Simulation summary

According to r2SCAN, PbMgF₆ (space group P4/mmm) (1.5 GPa) has a ΔV/V of -2.190 %. At the PBEsol level, FeLaSi (space group P4/nmm) (10 GPa) shows a ΔV/V of -10.50 %. At the r2SCAN level, ZrTi4Nb3N8 (space group R3m) (at 20 GPa) shows a ΔV/V of -5.745 %. According to PBE, TaBiSr₂O₆ (space group P4/mmm) (6 GPa) has a ΔV/V of -4.551 %. According to LDA, SnTaCa₂O₆ (space group P4/mmm) (10 GPa) has a ΔV/V of -5.016 %. At the r2SCAN level, CsLiCoF4 (space group P4/mmm) (at 4.5 GPa) shows a ΔV/V of -8.955 %. At the PBE level, SnZrHfO₆ (space group P3m1) (5 GPa) shows a ΔV/V of -2.160 %. At the PBEsol level, Ga₂InScO₆ (space group R3) (3 GPa) shows a ΔV/V of -1.610 %. According to r2SCAN, Ta₂NbTi₂C₅ (space group R3m) (3 GPa) has a ΔV/V of -0.977 %. According to LDA, SnPb3 (space group P3m1) (at 1 GPa) has a ΔV/V of -2.571 %. At the PBE level, HfPbO₂S (space group P4/mmm) (9 GPa) shows a ΔV/V of -6.695 %. At the PBE+D3(BJ) level, ordered In₀.₅Ga₀.₅S (space group P6̄m2) (2 GPa) shows a ΔV/V of -5.295 %. At the PBE level, TiSc₂BaO₆ (space group R32) (2.5 GPa) shows a ΔV/V of -2.391 %. According to PBE, Ga₂LuYO₆ (space group I4̄2m) (5 GPa) has a ΔV/V of -2.703 %. According to PBE, CdHg₃S₂Te₂ (space group P4/mmm) (1.5 GPa) has a ΔV/V of -2.721 %. At the PBE level, L10 MnNi (space group P4/mmm) (at 12 GPa) (remark: doubtful: the run may have ended in a false, metastable or unconverged electronic or spin state) shows a ΔV/V of -6.729 %.